Calculated properties

SevenNet-0 (machine-learned potential) predicts that Be substituting for Al in MoAl12 in Im-3 (1 in 48) has a substitution energy of 0.57 eV.
DFT-HSE06 gives I$_{\mathrm{Te}}$ (site 3 of 7) in HgZn$_{7}$SeTe$_{7}$ in Pm, #6 (1 out of 14) (remark: doubtful: it includes the strain energy of another functional's geometry) a substitution energy of 1.42 eV.